First-principles data

ordered Ge₀.₅SiSn₀.₅C [P3m1] | DFT (PBE) | electronic density of states near the Fermi level (within about 0.4 eV): 0.118 states/eV per atom
ZrTiS4 [P-3m1], neutral Ti vacancy, 24-atom cell, from the pure elements | PBE+D3(BJ) | formation enthalpy: 7.57 eV
chalcopyrite CuGaS₂ (110) surface, 7.5 Å thick layer | WC | electron affinity: 3.92 eV
SiO₂ [Imma], neutral oxygen vacancy defect (site 1 of 3), supercell of 36 atoms | DFT (PBE) | theoretical largest energy gap near the Fermi level: 5.191 eV | theoretical ε(lowest unoccupied) − ε(highest occupied): 5.191 eV; vs experimental value: undoped SiO2 (amorphous, fused silica): band gap 8.9 eV
karrooite (MgTi₂O₅), (001) surface plane, 10.1 Å thick layer | DFT (PBE) | theoretical min. direct gap: 2.550 eV; vs experimental value: bulk MgTi2O5 (pseudobrookite, Cmcm): band gap 3.4 eV
ordered AlAs₀.₇₅P₀.₂₅ [P4̄3m] | PW91+SOC | hole effective mass (harmonic mean over directions): 0.254 m_0
ordered Cd₀.₅Zn₀.₅O (112̄0) surface [P3m1], 6.8 Å thick layer | DFT (PBEsol) | theoretical min. direct gap: 0.908 eV
BiSb₃Te₆ [Cm], neutral antimony vacancy defect (site 2 of 3), supercell of 30 atoms | DFT (PBEsol) | electronic density of states near the Fermi level (within about 0.4 eV): 0.296 states/eV per atom